- monoclinic ScNbO4 (#15): r2SCAN smallest separation between any niobium atom and another atom 1.863 Å
- monoclinic NbAs2 (#12), initial structure: C2/m: r2SCAN smallest separation between any niobium atom and another atom 2.670 Å